formula  symmetry  system  functional  remark  result
O_i near the SiO2/Si3N4 interface  -  interface 2, 1.5 Å deep in a-Si3N4, charge +2 with 3 Si neighbours, charge -2 with 2 Si neighbours, Fermi energy at the a-Si3N4 valence-band top, O2-molecule reservoir  r2SCAN  one site in one model; includes a wider rearrangement of the stack; the defect moves or rebonds away from this site; not checked against measurements  formation energy of the +2 charge state 0.83 eV; formation energy of the +1 charge state 0.17 eV
bare 4H-SiC(11-20)  -  surface Si atom (bonded to 3 C, and to O of the adsorbate; level with the adsorbate-free surface's top heavy atom) beside reacted MeOH (split into CH3O (on Si) and H (on C)), coverage 0.93 per nm²  PBEsol ΔSCF on r2SCAN+rVV10 geometries  other products may be lower  Si 2p3/2 binding energy (referenced to the vacuum level of the adsorbate-free surface, calibrated to one measured line) 105.37 eV; XPS chemical shift of Si 2p3/2 from the substrate component -0.20 eV
rupture of the Si–N linkage of SiF3–NHSi(OH)3 (a molecular model of silicon nitride) on reaction with the F⁻ ion in water  -  3 additional explicit water molecules, 1 M etchant, associative pathway, not the lowest path found  ωB97M-V/C-PCM//B3LYP-D4  this method missed its lab check; ωB97M-V's Si-N barriers are far below those from measured etch rates  maximum Gibbs energy rise from the reactants or any minimum to a later transition state at 25 °C 64.9 kJ mol⁻¹
reaction Zr(CH3)* → Zr* + CH3* on Al-terminated D023-ZrAl3(110)  -  -  RPBE//rev-vdW-DF2  this method puts whole depositions too far uphill  reaction energy with each species adsorbed separately 0.43 eV
breaking of the silicon-silicon bond in SiH(SiH3)2-SiH3 (a molecular model of silicon) by the HF2⁻ ion in water  -  1 extra explicit H2O, 1 M etchant, associative mechanism  ωB97M-V/C-PCM//B3LYP-D4  this method missed its lab check; in ωB97M-V/SMD it lies below a neighboring minimum, so is no barrier from that side; with so few waters the separated reactants lie too high, so the etchant seems too reactive  Gibbs free energy of TS3 (H transfer) relative to the separated reactants at 25 °C 101.1 kJ mol⁻¹
bare (10-10)-oriented β-Si3N4 surface  -  surface Si atom (bonded to 3 N; 0.1 Å below the adsorbate-free surface's top heavy atom; one of 2 alike) beside intact adsorbed CO, θ = 0.76 nm⁻²  r2SCAN ΔSCF on r2SCAN+rVV10 geometries  its lab check passed, but had no case like this; a bond of the surface opens; less sure, as electrons probably drifted into a level that the hole pulls down  Si 2p3/2 binding energy (referenced to the vacuum level of the adsorbate-free surface, calibrated to one measured line) 107.73 eV; XPS chemical shift of Si 2p3/2 from the substrate component 0.34 eV; Si 2p3/2 core-level shift from the substrate line (final-state part only) -0.16 eV
alpha-Al2O3  R-3c, #167  Hg-on-Al substitution (HgAl), spin-polarized, total moment 1 μB at charge state +2 and 2 μB at charge state +1  HSE06  -  (2+/+) thermodynamic transition level above the valence band edge 0.34 eV; (2+/+) thermodynamic transition level below the conduction band edge 7.77 eV
OsAl  Pm-3m  Hf migration by the vacancy mechanism, starting from Hf on Os's site and a vacancy of Os, whose lowest pair has Hf moved to Al's site  PBEsol on r2SCAN geometries  not checked against measurements; the host rearranges differently round the pair and the lone vacancy  Eb(solute–vacancy), with Eb > 0 for attraction 0.54 eV
GaN  -  F-Sn pair (F(i)–Sn(Ga)), charge +1, spin 1/2, about C1 symmetry, nucleus: Ga with 4 N at 1.92 to 1.97 Å, 1.94 Å from the atom with the most spin  HSE06  the isotropic part lacks core polarization  A_iso(⁶⁹Ga) -76.5 MHz; dipolar hyperfine coupling T(⁶⁹Ga) (A∥ = A_iso + 2T) -1.95 MHz
lutetium-doped Hf0.5Zr0.5O2 in the polar Pca2_1 phase, Lu on 6.25% of cation sites with compensating V_O on 1.56% of O sites  -  (111) film, 0% biaxial strain, Hf15Zr15Lu2O63 SQS cell, homogeneous polarization switching via the tetragonal phase  PBEsol  not checked against measurements  energy difference between the reversed and initial states at fixed dopant positions 10.0 meV per formula unit; spontaneous polarisation along c, taken as half the switched charge 50.1 μC/cm2
third transition state (TS3) in the aqueous H2O2 oxidation of the In-As bond of the In(OH)2(H2O)-AsH2 cluster model of InAs  -  no further explicit waters, etchant at 1 mol/L, multistep oxidation; at this point: In-O forms  B3LYP-D4/C-PCM  -  d(In–As) for the bond to the leaving group 2.705 angstrom; abs(ν_imag) 137 cm-1; forming In–O bond distance 2.823 angstrom; angle of the bond being formed to the leaving-group bond 75 degrees
AlN(0001) slab with three F adatoms per four first-layer Al atoms  -  surface Al atom (bonded to F and 3 N; 1.7 Å below the adsorbate-free surface's top heavy atom) beside intact adsorbed acetic acid, θ = 1.00 nm⁻²  r2SCAN ΔSCF on r2SCAN+rVV10 geometries  its lab check passed, but had no case like this; the slab has an unscreened polarization field; the slab's own field lowers the top's lines by roughly 0.55 eV against the substrate's; its calibration, in a metal, may not carry over; a bond of the surface opens  Al 2p3/2 binding energy (referenced to the vacuum level of the adsorbate-free surface, calibrated to one measured line) 79.74 eV
amorphous indium-zinc oxide (2:1 In:Zn)  -  O atom (bonded to 4 In; 2.63 Å from the defect) at an O vacancy (charge 0; the missing O was bonded to 3 In and 1 Zn; nearest metals In at 1.2 Å, In at 2.2 Å, In at 2.4 Å, Zn at 2.6 Å and In at 3.6 Å)  LAK on r2SCAN geometries  such values missed their lab check; a learned potential made the glass; it may ionize in a larger cell  C_Q (e²qQ/h) of ¹⁷O -1.82 MHz
polar orthorhombic HfO2  Pca21, #29  Sr-N pair (SrHf–NO), charge 0, spin 1/2, on the O site with 3 Hf at a mean 2.10 Å, about C1 symmetry, nucleus: Hf with 6 O at 1.99 to 2.25 Å and 1 N at 2.16 Å, 2.16 Å from the atom with the most spin  HSE06  the electron may be partly the host's own  net unpaired spin inside the atomic Voronoi polyhedron -0.009 electrons; atomic p spin population ρp (PAW sphere) -0.001 electrons; d-orbital spin population in the atom's PAW sphere -0.009 electrons
amorphous multicomponent oxide with In, Ga and Zn cations in a mole ratio of 2:1:3  -  O atom (bonded to 3 In at 2.08 to 2.13 Å), melt-quench model no. 5, without defects  r2SCAN with semicore states  such values missed their lab check; a learned potential made the glass  C_Q (e²qQ/h) of ¹⁷O 5.81 MHz
interstitially incorporated O close to where an amorphous HfO2 film meets a single layer of MoS2  -  0.1 Å into the monolayer MoS2 from interface 2, bonded to 3 Hf at charge +2, bonded to 3 Hf at charge -2  TASK  one site in one model; one charge is only metastable; includes a wider rearrangement of the stack; the defect moves or rebonds away from this site; its depth differs with its charge; the same calculation in HSE06 missed its lab check  trap level Et(0/-1) measured from EV of the MoS2 monolayer 2.71 eV; trap level Et(0/-2) measured from EV of the MoS2 monolayer 1.88 eV
Al2O3 on SiO2 (both amorphous)  -  Al atom (bonded to 3 O at 1.72 to 1.97 Å and 1 Al at 2.57 Å; 2.6 Å from the defect's centre; 0.7 Å into the amorphous Al2O3 from the interface) at an O vacancy with added H (charge -1; 1.4 Å into the amorphous Al2O3 from the interface) in a stack  HSE06 ΔSCF  atoms' shifts narrowly missed their lab check; one small model of the interface; includes a wider rearrangement of the stack; the frozen core made Al's shifts 12% off in test molecules  XPS binding-energy shift of Al 2p from the same atom's defect-free value -1.33 eV
a Si vacancy near the interface of HfSiO4 on Si(001)  -  1.8 Å into the Si from interface 1, the upper (001) face of Si against HfSiO4, at a site bonded to 4 Si  r2SCAN  one site in one model; the defect moves or rebonds away from this site; includes a wider rearrangement of the stack; not converged with the cell's size; the same calculation in HSE06 missed its lab check  ε(0/-2) − E_VBM, Si 0.54 eV
C  Fd-3m  W on C's site, charge -1, spin 1/2, about D2d symmetry, nucleus: C with 4 C at 1.53 to 1.55 Å, 4.38 Å from the atom with the most spin, mean of 4 alike  r2SCAN on HSE06 geometries  -  net unpaired spin inside the atomic Voronoi polyhedron 0.001 electrons
gas-phase pre-insertion complex of SiH2I2 and GeH2 leading to GeH2ISiH2I  -  calculated as a singlet  r2SCAN-D4//ωB97X-D3(BJ)  not checked against measurements  enthalpy minus the summed enthalpies of the isolated reactants, all at 298 K -57.6 kJ mol⁻¹
Si2Cl6 adsorbed on the Si-terminated Mo3Si(110) surface pre-covered by 5.9 Br nm⁻²  -  supercell area of 1.35 nm²  RPBE//rev-vdW-DF2  the same calculation in rev-vdW-DF2 missed its lab check on clean surfaces; it binds differently on the clean surface  weakening of adsorption relative to the clean surface (positive if weaker) -0.56 eV
single Si atom adsorbed on Mo(100)  -  -  transition-state theory on r2SCAN+rVV10 with PBEsol's prefactor  this method missed its lab check on barriers; the slab's magnetism may be an artefact; the prefactor is assumed, and may be tenfold off  kex per path, adatom ↔ surface atom (T = 25 °C) 8.3e-22 s⁻¹; kex per path, adatom ↔ surface atom (T = 100 °C) 5.6e-15 s⁻¹; kex per path, adatom ↔ surface atom (T = 250 °C) 3.4e-07 s⁻¹; kex per path, adatom ↔ surface atom (T = 400 °C) 0.0071 s⁻¹
H interstitial near the interface of pseudomorphic In0.5Ga0.5As with InP(001)  -  7.0 Å deep on the InP side of interface 1, q = +1 bonds to 1 P, q = -1 bonds to 1 In  HISS  one site in one model; its depth differs with its charge; the same calculation in HSE06 missed its lab check  Hubbard U of the defect level, U_eff, with q = 0 as the middle charge state -0.70 eV
ZrHfO4  Pc, #7  H-W pair (H(i)–W(Hf)), total spin moment of 1 μB in the 0 charge state and 2 μB in the -1 charge state, with a metastable structure in the -1 charge state  HSE06  the host also self-traps holes; such energies were too low in their lab check  vertical PL energy, valence band hole captured by the defect at q = -1 2.77 eV
Y(11-20)  P63/mmc, #194  slab thickness 16.6 Å, relaxed 1×1 surface cell, interlayer spacing at the cut 1.84 Å, Y at a depth of 1.80 Å from the outermost atom  r2SCAN  a lower, probably false magnetic state was set aside  atomic displacement along the outward surface normal from the bulk-truncated position -0.05 angstrom; in-plane displacement from the bulk position 0.06 angstrom; minimum Y-Y distance 3.489 angstrom
layered hexagonal (held flat) GaN with Li on 2.08% of the cation sites and Hf on 4.17% of the cation sites  -  stress-free, one quasi-random Ga45Hf2LiN48 cell  r2SCAN+rVV10  -  effective CN of N 3.6; mean bond distance of N to its bonded neighbours 1.948 angstrom
hydrogen-terminated Si(001) 2×1 surface  -  band of the Si-H stretch of SiH bonded to two Si and Sn (one mode per cell) at the reacting site before the step H* + H* → H2(g) (at neighbouring atoms of two dimers in one row (Si-H and Sn-H)), 2.4 nm² surface cell  rev-vdW-DF2  -  wave number (harmonic) 2083 cm-1
SiH3N(CH3)2(ad) → SiH2N(CH3)2(ad) + H(ad) on Co/Si-terminated CoSi(100) precovered with 8.5 × 10¹⁴ Cl atoms/cm²  -  supercell area of 1.17 nm²  harmonic transition-state theory on r2SCAN+rVV10//rev-vdW-DF2  the same calculation in rev-vdW-DF2 missed its lab check on clean surfaces' barriers; the surface itself rearranges; the energy of spin polarization is rev-vdW-DF2's; the layer rearranges into a higher form than its reference, and a lower one may exist; any barrier to entering the layer is left out; the slab's lower magnetic state isn't used; may be too fast, as any rise to the separated fragments isn't counted  log10 γ (reaction probability per gas-phase collision with the surface, no blocking by the layer, 300 °C) -7.0
rutile SnO2  -  Al-Al pair (AlSn–AlSn), charge -1, spin 1/2, about Cs symmetry, nucleus: Al with 6 O at 1.87 to 2.16 Å, part of the defect, 2.16 Å from the atom with the most spin  HSE06  the isotropic part lacks core polarization  aluminum-27 A-tensor principal value closest to zero -9.12 MHz; principal ²⁷Al hyperfine coupling of second-largest magnitude -11.7 MHz; largest-magnitude principal value of the ²⁷Al hyperfine tensor -11.9 MHz
amorphous indium-zinc oxide (1:2 In:Zn)  -  H atom (of a hydroxyl; nearest O at 0.989 and 1.89 Å; its O has Zn at 2.11 Å (which has 5 O), Zn at 2.13 Å (4 O), In at 2.32 Å (5 O)) at interstitial H (charge +1; as a hydroxyl; nearest metals Zn at 2.4 Å, Zn at 2.5 Å, Zn at 2.6 Å, In at 2.7 Å and Zn at 3.0 Å)  LAK on r2SCAN geometries  such values missed their lab check, which had only other elements; a learned potential made the glass  ²H C_Q 0.226 MHz; η (EFG) 0.07
freestanding HfO2 membrane with (001) faces and 6 cation layers, derived from the monoclinic P21/c polymorph  -  2×1 cell, bare, 1 Al on Hf sites and 1 F on O sites per 53 Å² cell, dopants in the outermost cation layer  LDA on r2SCAN+rVV10 geometries  the same calculation in r2SCAN+rVV10 missed its lab check; includes a lasting rearrangement of the host  segregation energy relative to the film center (negative = favorable) -2.028 eV per Al
Mo3Al  Pm-3n  Cr3Si-type structure, in shear on (011) along [100], other stresses relaxed  r2SCAN  -  true (Cauchy) shear stress when sheared by 21% 20.5 GPa; true (Cauchy) shear stress when sheared by 24.5% 22.6 GPa; true (Cauchy) shear stress when sheared by 28% 24.0 GPa; true (Cauchy) shear stress when sheared by 31.5% 24.6 GPa; true (Cauchy) shear stress when sheared by 35% 23.9 GPa